Compound; Case; Method; Remark; Result
near-interface Ge dangling bond with three Ge back-bonds at GeO2/Ge(110); 0.9 Å into the Ge from interface 1; HISS; "one site in one model; one charge is only metastable; the same calculation in HSE06 failed its lab check on Si and SiC"; +1/0 CTL with respect to the VBM of Ge -0.15 eV
Ge vacancy defect near the (001) Ge/Al2O3 interface; 4.7 Å into the Ge from interface 1, the upper (001) face of Ge against Al2O3, at a site bonded to 4 Ge; hybrid DFT (HSE06); "one site in one model; one charge is only metastable; includes a wider rearrangement of the stack; not converged with the cell's size; this method missed its lab check"; "-3/-4 CTL with respect to the VBM of Ge 0.87 eV; separation of the Ge conduction-band bottom from the -3/-4 charge-state transition level, E_CBM − ε -0.21 eV; (-3/-4) charge transition level above the VBM of amorphous Al2O3 3.15 eV; E_CBM(a-Al2O3) − ε(-3/-4) 2.28 eV"